DFT results

r²SCAN+U predicts that Eu5(BO3)3Cl in C222_1, orthorhombic has a Curie temperature of 12 K, a magnetic transition temperature from mean-field theory (MFT) of 17 K, a paramagnetic Curie temperature θp of 17 K, a magnon bandwidth of 2.0 meV, a Dsw of 3.0 meV Å² and an exchange stiffness A of 0.16 pJ/m.
r²SCAN + SOC gives p-type transport in potassium orthonitrate (K3NO4) in Pnma, orthorhombic (remark: The holes are so heavy that they may hop rather than move in bands, which the calculation assumes) a maximum power factor divided by relaxation time at 900 K of 6.0 ×10¹⁰ W/(m K² s).
DFT-r2SCAN predicts that Ti2Ni3Zn in P-3m1, trigonal has a modulus of elasticity in tension of 159 GPa and a universal anisotropy index (5G_V/GR + KV/KR − 6) of 1.1.
DFT-r2SCAN predicts that Y2Au3Al4Si2 in Cmmm, orthorhombic has an asymmetry parameter of the electric field gradient at Si of 0.46.
r²SCAN with HSE06 band edges predicts that interstitial Hg in HgCdO2 in C2/m (remark: further charges may be stable; The perfect crystal gains by a distortion that a defect or a carrier set off in another calculation, so it is probably unstable at 0 K, and these numbers are for the undistorted form) has a zero-phonon energy for hole capture at a centre of charge 0 of 1.30 eV, an E_rel (h⁺ capture at q = 0) of 0.25 eV, an average phonon energy ⟨ħω⟩ for hole trapping at a defect of charge 0 of 35 meV, a peak emission energy Eem for hole capture at charge 0 (if radiative) of 1.05 eV and a full width at half maximum of the emission band at room temperature for hole capture at charge 0 of 0.29 eV.
DFT-r2SCAN gives Fe2PdPt in Cmmm, orthorhombic a main component Vzz of the EFG tensor at Pt of -7.08 ×10²¹ V/m² and an asymmetry parameter of the electric field gradient at Pt of 0.82.
r²SCAN+rVV10 with HSE06 band edges predicts that a manganese dopant on a cadmium site (MnCd) in CaAl2Si2-type BaCd2As2 (in the growth that favours it most) has an E_form (EF at midgap) of 0.31 eV.
r²SCAN+rVV10 predicts that RbHg2UCl6 in P-3m1 has a main component Vzz of the EFG tensor at Hg of -2.17 ×10²¹ V/m² and an asymmetry parameter of the electric field gradient at Hg of 0.00.
r²SCAN + SOC predicts that CB electrons in Sb2Se2S in R-3m, rhombohedral (remark: The undoped crystal's own electrons and holes change the coefficient by 10 μV/K or more up to 10¹⁸ per cm³ at 300 K, up to 10¹⁹ at 600 K and up to 10¹⁹ at 900 K, and the second set's often at heavier doping and lower temperature too. Those values, of which some even have their sign reversed, hang on the gap, and on giving electrons and holes the same relaxation time. r2SCAN usually makes a gap too narrow. HSE06 gives these bands a gap of 0.18 eV) has a Seebeck coefficient at 600 K and a carrier concentration of 1e+18 cm⁻³ of -39 μV/K.
DFT-r2SCAN gives KAu(NO3)4 in P2_1/c, monoclinic an Au quadrupolar coupling magnitude of 74.9 MHz and a highest pure quadrupole resonance frequency of gold of 37.8 MHz.
DFT-HSE06 gives interstitial chlorine segregated at the MoSi2(110)/Si(111) interface (1.95×10¹⁴ per cm²) (remark: another sort of site lies lower; a nearly equal site gives another shift; the contact is strongly strained; a lone dopant may differ; an idealized interface; the same calculation in r2SCAN failed its lab check) an energy of an interstitial in Si away from the interface, relative to the main interface site of 2.50 eV, an energy of the Si-site substitutional defect in the first atomic layer on the MoSi2 side, relative to the primary interface site of -0.53 eV, an energy of an interstitial at the interface relative to the main interface site of 0.00 eV and an interstitial site energy in the bulk-like region of MoSi2, referenced to the main interfacial site of 9.37 eV.
r²SCAN with HSE06 band edges gives bromine on the nitrogen site (BrN) in Li6NBr3 in Ibca, orthorhombic (site 8a at 0 0 0, in the growth that favours it most) (remark: further charges may be stable) an E_form (EF at midgap) of 0.21 eV.
r²SCAN with HSE06 band edges gives a tungsten dopant on an antimony site (WSb) in double perovskite Ca2ScSbO6 (in the growth that favours it most) (remark: further charges may be stable) a defect formation energy at the valence band maximum (q = +1) of -3.40 eV, a defect formation energy at the valence band maximum (q = 0) of 0.93 eV and a defect formation energy at the valence band maximum (q = -1) of 5.69 eV.
DFT-r2SCAN gives WPd2Au in R-3m, rhombohedral a main component Vzz of the EFG tensor at Au of 13.3 ×10²¹ V/m², an asymmetry parameter of the electric field gradient at Au of 0.00, an Au quadrupolar coupling magnitude of 176 MHz and a highest pure quadrupole resonance frequency of gold of 87.8 MHz.
DFT-r2SCAN gives Ba2AuZn3Ga4 in P-4m2, tetragonal a main component Vzz of the EFG tensor at Au of 5.13 ×10²¹ V/m² and an asymmetry parameter of the electric field gradient at Au of 0.00.
r²SCAN + SOC predicts that Nb5Cr4Mn in P4/mmm has a Mn orbital moment for magnetization along the a axis of 0.009 μB.